{"compound": "O-covered Ir(111)", "method": "HSE06 (our DFT code, free layers: 2, layers: 4)", "O adsorption energy at 1/4 ML [eV]": -1.84, "O adsorption energy from 1/4 to 1/2 ML [eV]": -1.37, "O adsorption energy from 1/2 to 1 ML [eV]": -0.527, "change in work function at 1/4 ML [eV]": 0.21}
{"compound": "O/Ni/Zn/Ni(111) at +5% strain", "method": "PET-MAD (a learned potential)", "O adsorption energy at 1/4 ML [eV]": -3.73, "O adsorption energy from 1/4 to 1/2 ML [eV]": -2.82, "O adsorption energy from 1/2 to 1 ML [eV]": -1.21, "upright O vibration at 1/4 ML [cm⁻¹]": 507}
{"compound": "oxygen chemisorbed on a one-atom-thick vanadium overlayer on the (111) face of nickel at +4.3 percent strain", "method": "BEEF-vdW (VASP)", "O adsorption energy at 1/4 ML [eV]": -4.94, "O adsorption energy from 1/4 to 1/2 ML [eV]": -4.37, "O adsorption energy from 1/2 to 1 ML [eV]": -3.14}
{"compound": "oxygen chemisorbed on a one-atom-thick nickel overlayer on the (111) face of iridium at -2 percent strain", "method": "RPA (GPAW)", "O adsorption energy at 1/4 ML [eV]": -2.47, "O adsorption energy from 1/4 to 1/2 ML [eV]": -1.86, "O adsorption energy from 1/2 to 1 ML [eV]": -0.677}
{"compound": "oxygen chemisorbed on a one-atom-thick titanium overlayer on the (111) face of iridium at +8 percent strain", "method": "r2SCAN (our DFT code)", "O adsorption energy at 1/4 ML [eV]": -6.80, "upright O vibration at 1/4 ML [cm⁻¹]": 479}
{"compound": "O* on strained Ta(110) (ε = -1%)", "method": "PET-MAD (a learned potential)", "O adsorption energy at 1/4 ML [eV]": -6.31, "O adsorption energy from 1/4 to 1/2 ML [eV]": -5.77, "O adsorption energy from 1/2 to 1 ML [eV]": -4.93, "upright O vibration at 1/4 ML [cm⁻¹]": 527}
{"compound": "oxygen chemisorbed on a one-atom-thick palladium overlayer on the (111) face of platinum at +2 percent strain", "method": "HSE06 (VASP, free layers: 2, layers: 4)", "O adsorption energy at 1/4 ML [eV]": -1.26, "change in work function at 1/4 ML [eV]": 0.71}
{"compound": "O* on strained Pb(111) (ε = +4%)", "method": "r2SCAN (VASP)", "O adsorption energy at 1/4 ML [eV]": -1.58, "change in work function at 1/4 ML [eV]": -0.16, "upright O vibration at 1/4 ML [cm⁻¹]": 127}